triclinic BaMnSn2Br8 (space group P-1) / r2SCAN+U+rVV10 / calculated E_g 3.15 eV
Na2Cu2NpSe4 (space group C2/m) / DFT-HSE06 / calculated E_g 1.18 eV
Sc5Te (space group Cm) / DFT-r2SCAN / calculated E_g 0.00 eV
tetragonal ScTi3Cu2 (space group P4mm) / DFT-r2SCAN / calculated E_g 0.00 eV
monoclinic MgTi2O4 (space group P2_1) / DFT-HSE06 / calculated E_g 2.12 eV
La7PS5 (space group Cmcm) / DFT-HSE06 / calculated E_g 0.00 eV
orthorhombic Pr2NpO6 (space group Pnnm) / DFT-r2SCAN (remark: 4f levels left out) / calculated E_g 2.06 eV
orthorhombic Y5MgRh6 (space group Immm) / DFT-r2SCAN / calculated E_g 0.00 eV
monoclinic BaUMoO6 (space group C2/c) / r2SCAN+U / calculated E_g 1.16 eV
cubic Fr2Pb2O3 (space group I2_13) / DFT-HSE06 / calculated E_g 2.50 eV
C20H20Br4O8 (space group P-1) / DFT-HSE06 / calculated E_g 2.25 eV
rhombohedral Tl2YInCl6 (space group R3) / DFT-HSE06 / calculated E_g 3.52 eV